Calculated properties

With transition-state theory on r2SCAN+rVV10 (no better than guessing on published processes), we obtain for the initial uptake of HfCl4 after the inhibitor acetylacetone (enol) (100 Pa; a layer with a one-molecule gap in each cell wherever it stays) on amorphous Si3N4 with 4.3 NH2 and 4.3 NH per nm² versus amorphous SiO2 with 4.1 OH per nm² (precursor at 10 Pa) (remark: this method missed its lab check on sticking probabilities; first steps on ideal surfaces, not a film's selectivity; one patch of a glass that a learned potential made; the slab has a lower form; this approach missed its lab check on selectivity; uptake on Si3N4 may be too high) a log10 of the uptake rate on Si3N4 over that on SiO2 (150 °C) of 0.0, a log10 of the uptake rate on Si3N4 over that on SiO2 (250 °C) of 0.0 and a log10 of the uptake rate on Si3N4 over that on SiO2 (350 °C) of 0.0.